{"compound": "LaYAl2", "space_group": "P4/mmm", "method": "HSE06", "energy of formation [eV per atom]": -0.47}
{"compound": "tetragonal BeAl2SiP4", "space_group": "I-42m", "method": "GGA-PBEsol", "volume [Å³ per atom]": 18.5}
{"compound": "monoclinic C2F6S", "space_group": "P21/m", "system": "at 4 GPa", "method": "LDA", "computed smallest direct gap [eV]": 4.551}
{"compound": "Ge2STe3", "space_group": "Cm", "method": "r²SCAN", "remark": "doubtful: it includes the strain energy of another functional's geometry", "energy of formation [eV per atom]": -0.09}